DFT results

Calculations on an O atom (bonded to 1 In, 1 Ga and 1 Zn; to 2 In, 1 Ga and 1 Zn without the defect; 3.72 Å from the defect) at an O vacancy (charge +2; the missing O was bonded to 1 In and 2 Ga; nearest metals Ga at 1.9 Å, Ga at 2.0 Å, In at 2.4 Å, Ga at 3.3 Å and Ga at 3.5 Å) in a-InGaZnO4 (low density, 4.75 g/cc) with r²SCAN (remark: not checked against measurements; a learned potential made the glass; without the cell's charged background, about 0.2 eV higher per unit of positive charge; with the core hole its sign may differ) yield an initial-state chemical shift of the O 1s binding energy from its mean in the defect-free film of 0.60 eV and an initial-state contribution to the O 1s binding energy shift, referenced to the same atom with no defect present of 0.50 eV.